According to r²SCAN+rVV10, a surface W atom (bonded to 10 W, and to Cl of the adsorbate; level with the adsorbate-free surface's top heavy atom; one of 6 alike) beside reacted Cl2 (split into 2 × Cl (on W)) on pristine W(110) (surface coverage 0.88 nm⁻²) (remark: other products may be lower) has a shortest W–W bond length of 2.65 Å, a largest bond length d(W–W) of 3.19 Å and a W–Cl bond length to the adsorbate of 2.57 Å.